DFT results

Crystal & Symmetry & Case & Functional & Remark & Result \\
\hline
Σ99 (771)[1-10] symmetric tilt grain boundary in fcc Al & - & - & r2SCAN & this method missed its lab check & grain boundary formation energy 0.451 J/m^2; ΔV/A 0.27 Å \\
4H-SiC & P63mc & P on C's site next to interstitial N, 4H polytype, charge 0, C1 symmetry & RPBE at r2SCAN's lattice & - & length of the defect's N-C bond 1.431 Å \\